Simulation summary

According to r2SCAN+D4, BiSbAsPO8 [Pm] (remark: doubtful: the cell and its end members may not have kept one structure) has an E_mix (ref. BiSbAs2O8 and BiSbP2O8, both Pm) of 9.958 meV/atom.